Computed values

We ran PET-OMat-S (machine-learned potential) on orthorhombic MnMgF₄ [Cmmm, orthorhombic] (+1% axial strain in the [010] direction) and found that its energy relative to the unstrained structure is 0.551 meV per atom and its longitudinal stress in uniaxial tension (+) or compression (−) is 1.406 GPa.
We ran PET-OMat-S (machine-learned potential) on monoclinic FeNi [C2/m, monoclinic] (+1.5% axial strain in the [010] direction) and found that its energy relative to the unstrained structure is 1.703 meV per atom and its longitudinal stress in uniaxial tension (+) or compression (−) is 3.106 GPa.
When orthorhombic TiZrHfN₃ [Imm2, orthorhombic] ((001) in-plane biaxial strain of -2%) is calculated with PET-OMAD-S (machine-learned potential), the energy relative to the unstrained structure is 13.75 meV per atom and the average in-plane normal stress (+ tensile, − compressive) is -10.55 GPa.
We ran DFT-r2SCAN on MgCd4O5 [Cm] (+2% uniaxial strain along [010]) and found that its energy relative to the unstrained structure is 1.057 meV per atom and its longitudinal stress in uniaxial tension (+) or compression (−) is 1.081 GPa.